DFT results

Calculations on triclinic AlGaIn3Sb5 (space group #1) (Cm site ordering, fraction of unlike pairs = 42%) with HSE06 hybrid DFT (remark: doubtful: it includes the strain energy of another functional's geometry) yield a ΔE relative to the Cm ordered structure (37% unlike pairs) of -1.008 meV/atom.